First-principles data

HSE06 on r²SCAN geometries gives an O atom (of a hydroxyl; neighbours Ga at 2.12 Å (which has 5 O), In at 2.23 Å (6 O), In at 2.27 Å (5 O); H at 0.964 Å; 0.96 Å from the defect) at interstitial H (charge +1; as a hydroxyl; nearest metals In at 2.6 Å, Ga at 2.6 Å, In at 3.0 Å, Ga at 3.0 Å and Zn at 3.5 Å) in a-InGaZnO<sub>4</sub> at a low density of 5.53 g/cm³ (remark: such values missed their lab check; a learned potential made the glass; includes a lasting rearrangement of the glass) a nuclear quadrupole coupling constant C_Q of ¹⁷O of -6.90 MHz and a quadrupolar asymmetry of 0.33.